First-principles data

Compound  Space group  Case  Theory  Remark  Result
Fe3Ge  Pm-3m  Zn substituting for Ge, 1 in 8  PBEsol+DMFT  -  max. long-lived d moment (PM state) 1.580 μ_B; instantaneous d-shell moment (maximum over sites) 2.211 μ_B
In₂FeS₄  I4̄2m  -  PET-OMat-S (machine-learned potential)  -  E_f -0.47 eV/atom
Ag₄Zn₄Pt  Cm  -  r2SCAN+D3(BJ)+SOC  doubtful: the cells may differ in a second way, such as a distortion that only some of them made, so their differences needn't come from the stated change  N(E) within ~0.4 eV of EF 0.270 states/eV per atom
ordered La₄As₂.₅P₀.₅  I4̄  -  DFT-PBEsol  -  N(E) within ~0.4 eV of EF 0.822 states/eV per atom
FeCo3Ni8  P-31m  (10-10) surface, 11.0 Å film  HSEsol  doubtful: it includes the strain energy of another functional's geometry  surface energy 2.03 J/m^2
ScAg2Sb  P4/mmm  Hf substituting for Sc, 1 in 8  DFT-r2SCAN  -  length of lattice vector a 4.105 Å; c 4.796 Å; doped-site bond distance d_avg, averaged over the 12 nearest neighbours 3.066 Å; change in average atomic volume -0.309 %
AgNCO  P2₁/m  As-for-N substitution, 1 in 8  DFT-r2SCAN  -  calculated largest gap near EF 2.875 eV; calculated gap between the highest occupied and lowest unoccupied levels 2.875 eV
Ni₄Co₂FeMn  P4mm  Zn-for-Ni substitution (next to 4 Co, 4 Fe and 4 Ni), 1 in 16  DFT-r2SCAN  -  length of lattice vector a 3.511 Å; c 7.236 Å; doped-site bond distance d_avg, averaged over the 12 nearest neighbours 2.516 Å; change in average atomic volume 0.554 %
Sn₆Au₂Mn(001) slab  Immm  14.3 Å film  DFT-PBEsol  -  average nearest-neighbor distance 2.768 Å; extent of the slab's atomic coordinates along the surface normal 11.62 Å; shortest interatomic distance 2.721 Å
AlNiY₃S₇  P6₃  -  SCAN+rVV10  doubtful: it includes the strain energy of another functional's geometry  E_f -1.94 eV/atom
Ir2Al8Ge  C2/m  Sn substituting for Al (15-fold site), 6.25% Sn  DFT-r2SCAN  -  length of lattice vector a 6.972 Å; b 14.48 Å; c 4.727 Å; doped-site bond distance d_avg, averaged over the 15 nearest neighbours 3.082 Å; change in average atomic volume 2.367 %
NbAlO₄  P2₁2₁2  -  DFT-PBEsol  -  calculated Eg 2.27 eV